crystal	symmetry	functional	theoretical band gap with spin-orbit coupling [eV]
Ca8InIr2	C2	r2SCAN meta-GGA	0.00
Ba2BiCaO5	Cmc2_1	HSE06 hybrid DFT	0.00
Ga6HfMn6	Imm2	r2SCAN meta-GGA	0.00
BBi2Sc4	I4/mmm	r2SCAN meta-GGA	0.00
AuIn3Ni2Y3	P-62m	r2SCAN meta-GGA	0.00
YSnOS2	P4/nmm	HSE06 hybrid DFT	0.00
Ta5Au	Cmmm	r2SCAN meta-GGA	0.00
FeSb2Zr5	I4/mcm	r2SCAN meta-GGA	0.00